Computed values

| crystal | system | theory | remark | result |
|---|---|---|---|---|
| RuCp2 adsorbed on fluorinated monoclinic HfO2(001), with 7.6 bridging F per nm² | coverage 0.95 per nm², intact | r2SCAN+rVV10 | one of several forms of this termination; the surface is metastable, as it has a lower form | Bader charge on the adsorbate (net, positive for electron loss) 0.08 e; VL shift upon adsorption -0.74 eV |
| atomic H adsorbed on Rh(111) precovered with 7.9 O per nm² | 1.01 nm² cell | rev-vdW-DF2 | the search may have missed a lower arrangement of the layer | Bader charge on the adsorbate (net) -0.10 e; work function change upon adsorption, ΔΦ -0.02 eV; maximum harmonic vibrational wavenumber of the adsorbate 1161 1/cm |
| Al(CH3)3Cl adsorbed on Mo(111) | - | rev-vdW-DF2 | some starts fell apart, so it may be short-lived | Bader charge on the adsorbate (net) -0.78 e; change in work function due to adsorption of one adsorbate per 1.2 nm² 0.08 eV; maximum harmonic vibrational wavenumber of the adsorbate 3035 1/cm |
| Ru(CH3C(O)CHC(CH2)O)(acac)(CO)2 adsorbed on Ru(0001) precovered with 15.7 Si per nm² | 1.59 nm² cell, acac: acetylacetonate | rev-vdW-DF2 | an adsorbed state may be short-lived; the search may have missed a lower arrangement of the layer | Bader charge on the adsorbate (net) -3.29 e; work function change upon adsorption, ΔΦ -0.71 eV; maximum harmonic vibrational wavenumber of the adsorbate 3116 1/cm |
| Hf(OEt)4 adsorbed on α-cristobalite SiO2(101) with 4.9 single silanols per nm² | coverage 0.61 per nm², intact | r2SCAN+rVV10 | at best metastable, as a reacted form is lower in r2SCAN+rVV10 | Bader charge on the adsorbate (net, positive for electron loss) 0.06 e; VL shift upon adsorption -0.24 eV |
| SO2 adsorbed on β-Si3N4(0001) with 6.0 NH2 and 6.0 NH per nm² | coverage 0.67 per nm², intact | r2SCAN+rVV10 | - | Bader charge on the adsorbate (net, positive for electron loss) -0.26 e; VL shift upon adsorption 0.94 eV |
| Pt(MeCp)Me3 adsorbed on fluorinated α-Al2O3(0001), with 15.3 bridging F per nm² | coverage 0.73 per nm², intact | r2SCAN+rVV10 | - | Bader charge on the adsorbate (net, positive for electron loss) 0.03 e; VL shift upon adsorption -0.02 eV |
| SiMe2(NMe2)2 adsorbed on bare CoSi2(111), ending in a Si-Co-Si trilayer | coverage 0.91 per nm², intact | r2SCAN+rVV10 | - | Bader charge on the adsorbate (net, positive for electron loss) -0.09 e; adsorption-induced work function change -2.29 eV |